DFT results

Compound	Symmetry	System	Functional	Remark	Result
β-gallium(III) oxide	No. 12	v_O-Be_Ga pair, Ga site: 6-fold O coordination, mean distance 2.00 Å, O site: 3-fold Ga coordination, mean distance 1.87 Å, net moment 1 μB (q = 0) and 0 μB (q = -1), metastable geometry for q = 0	DD-r2SCAN	one charge is never the lowest (negative U); such values missed their lab check	photoluminescence linewidth at 0 K for recombination of a conduction-band electron with the defect in charge state 0 0.56 eV
aluminum nitride (AlN)	-	N_i-Ga_Al pair, most stable configuration of each charge state	HSE	not checked against measurements	(3+/2+) level relative to the valence band maximum 0.22 eV; d(ET − EV)/dp, +3/+2 level -14 meV/GPa; pressure coefficient of the (+3/+2) transition level relative to the conduction band, as depth below the CBM 58 meV/GPa
amorphous ternary oxide containing indium and zinc in a mole ratio of 1 to 3	-	Zn atom (bonded to 4 O; 2.41 Å from the defect) at an O vacancy (charge +2; the missing O was bonded to 1 In and 3 Zn; nearest metals Zn at 2.2 Å, Zn at 2.4 Å, Zn at 2.4 Å, In at 2.6 Å and Zn at 3.1 Å)	LAK on r2SCAN geometries	such values missed their lab check; a learned potential made the glass	QCC C_Q for Zn-67 47.1 MHz
amorphous multicomponent oxide with In, Ga and Zn cations in a mole ratio of 2:3:1	-	O atom (bonded to 2 In, 1 Ga and 1 Zn; 3.14 Å from the defect) at interstitial H (charge +1; as a hydroxyl; nearest metals Ga at 2.3 Å, Ga at 2.5 Å, Ga at 2.5 Å, Ga at 2.9 Å and Zn at 3.0 Å)	LAK on r2SCAN geometries	such values missed their lab check; a learned potential made the glass; includes a lasting rearrangement of the glass	¹⁷O quadrupolar coupling constant C_Q -2.90 MHz